First-principles data

At the r²SCAN+D4 level, CuC2N2Te2 in P-1 shows a calculated band gap of 0.00 eV. At the r2SCAN level, Pd2CuAl3 in P4/mmm shows a resistivity times mean free path, ρλ (along c) of 13.64 10⁻¹⁶ Ω m². At the MACE-MPA-0 (machine-learned potential) level, SiPtO4 in Cmmm shows an energy of formation of -1.59 eV per atom. According to HSE06, HfMoGa in I4mm has an elastic constant C13 of 111.8 GPa, an elastic constant C33 of 239.5 GPa, an elastic constant C44 of 77.79 GPa, a Poisson's ratio (Hill average) of 0.297, a longitudinal speed of sound in a polycrystal of 4.890 km/s and a transverse speed of sound in a polycrystal of 2.626 km/s. According to LAK, AlB2N3 in I-4m2 (+2.25% biaxial strain in the (110) plane, other dimensions held) has an energy relative to the unstrained cell of 15.34 meV/atom and a mean in-plane stress, positive in tension of 15.27 GPa. At the TASK level, RbCrF6 in R-3 shows a largest spin moment on one atom of 1.189 μB. According to r2SCAN, Hg2Ge2P3Bi in C2 (remark: without LO-TO splitting) has a top optical phonon of 350 cm⁻¹. Experiment gives SrSiO3 (monoclinic) a refractive index of 1.637 (at 589 nm, larger of two listed indices). At the PBEsol level, strontium metasilicate in Pm-3m shows a lowest optical phonon at the zone centre (negative if imaginary) of 243.2 cm⁻¹, a mean electronic relative permittivity of 3.979, a long-wavelength refractive index (mean over directions) of 1.995 and a birefringence (extraordinary less ordinary index) of 0.000. At the HSE06 level, MoPd4 in I4/m ((001) in-plane biaxial strain of +3%) (remark: without LO-TO splitting) shows a top optical phonon of 212 cm⁻¹. At the r2SCAN level, ordered Sn0.5Si0.125Ge0.375 in Cm (uniaxially strained by +1% along [001], zero transverse strain) shows an energy relative to the unstrained cell of 0.980 meV/atom and a uniaxial stress, positive in tension of 1.091 GPa. According to PET-OMat-S (machine-learned potential), NbNiCo4 in F-43m (on the lattice of NbIrCo4) has a lowest optical phonon at the zone centre (negative if imaginary) of 80.73 cm⁻¹. At the r2SCAN level, CoGaGe in F-43m shows a density of states within about 0.2 eV of the Fermi level of 0.623 states/eV per atom, a mean Fermi velocity of 6.125 10⁵ m/s, a Drude plasma energy (mean over directions) of 6.729 eV and a resistivity times mean free path, ρλ (mean over directions) of 7.199 10⁻¹⁶ Ω m². According to SOGGA, V3W in Fm-3m (remark: without LO-TO splitting) has a top optical phonon of 293 cm⁻¹. At the PBEsol level, CdAl4As4Se in R3m shows a bulk modulus of 68 GPa. According to r²SCAN+D3(BJ), ZrTa3Si4Te4 in I4mm ((001) in-plane biaxial strain of +1.2%) (remark: without LO-TO splitting) has a top optical phonon of 412 cm⁻¹. According to PBEsol, CaLaAgSe3 in P21/m (remark: doubtful) has a static permittivity of 16.2. According to PBEsol, CsLiZnO2 in I-4m2 has a volume of 14.8 Å³ per atom. At the GW (G₀W₀@PBEsol) level, thallium(I) hexafluoroarsenate in R-3m shows a calculated smallest direct gap of 8.818 eV. At the PBEsol level, AuLiF6 in R-3 (remark: without LO-TO splitting) shows a top optical phonon of 615 cm⁻¹. According to r²SCAN+D3(BJ), Ga2Se2S in Cm ((100) in-plane biaxial strain of -3%) has a lowest optical phonon at the zone centre (negative if imaginary) of 37.47 cm⁻¹. At the HSE06 level, Ru5Ge in P2/m (under uniaxial strain of -1% in the [010] direction) shows a volume of 13.5 Å³ per atom. At the rVV10 level, Hf2TiS5Se in Cm (+1.5% uniaxial strain along [100]) shows a calculated smallest direct gap of 0.465 eV. At the PBEsol level, CsInS2 in C2/c (remark: without LO-TO splitting) shows a top optical phonon of 337 cm⁻¹. At the LDA level, LaAl2LuO6 in P3m1 shows a calculated smallest direct gap of 2.929 eV.